According to PBEsol, tin diselenide (SnSe₂) in I4̄2d has a calculated band-gap energy of 0.97 eV. Measurements on SnSe2 (phase not stated) find a band gap of 1.0 eV (single crystal, indirect). At the r2SCAN level, LuInAl₂O₆ in R3 shows a calculated band-gap energy of 3.66 eV. According to PBE, MnP-type platinum silicide(100) surface (11.2 Å film) has a calculated band-gap energy of 0.00 eV. Measurements on bulk PtSi (B31, Pnma) find a band gap of 0 eV (a metal, no gap). At the revPBE+D3(BJ) level, BiSbSeTe₂ in R3m (remark: doubtful: the gap is so narrow that the bands may be crossed or inverted) shows a calculated band-gap energy of 0.14 eV. According to PBEsol, a 2D sheet of WMoSe₂Te₂ has a calculated band-gap energy of 1.26 eV. According to HSE06, cubic cesium lead triiodide has a calculated band-gap energy of 2.01 eV. At the PBE level, ordered Si₀.₅Ge₀.₅ in C2/c shows a calculated band-gap energy of 0.52 eV. As measured, Si0.5Ge0.5 (alloy, amorphous) has an optical gap of 1.43 eV (film, hydrogenated a-Si,Ge:H, about 50 at.% Ge, magnetron sputtered, Tauc plot). At the vdW-DF-C09 level, Ni₂Cu₅(100) surface in C2/m (4.1 Å film) shows a calculated band-gap energy of 0.00 eV. At the HSE06@PBE level, a 2D sheet of 1T-hafnium disulfide in P3̄m1 (1 layer) shows a calculated band-gap energy of 2.14 eV. Experimentally, bulk HfS2 (P-3m1) has a band gap of 2.0 eV (indirect). At the PBE0@PBE level, the (110) surface of HfSiO4 in F-43m (5.8 Å film) shows a calculated band-gap energy of 3.48 eV. In experiments on bulk HfSiO4 (amorphous), the band gap is 6.0 eV. At the r2SCAN level, HfNbV4 in R-3m shows a calculated band-gap energy of 0.00 eV. At the HSE06 level, InGa2SbAs2 in P3m1 shows a calculated band-gap energy of 0.00 eV. According to GLLB-SC, a 2D sheet of silver nitrite (AgNO₂) in Imm2 (2 layers) has a calculated band-gap energy of 2.28 eV. At the r2SCAN level, BaTiO3 in Pm-3m shows a calculated band-gap energy of 2.15 eV. Experimentally, it has a band gap of 3.41 eV (thermal gap from high-temperature equilibrium conductivity (above 600 C), conductivity minimum vs PO2). At the GLLB-SC level, zincblende tin carbide shows a calculated band-gap energy of 1.21 eV. According to PBEsol+D3, Ge₂N₂O(110) surface in Imm2 (8.8 Å film) has a calculated band-gap energy of 1.79 eV.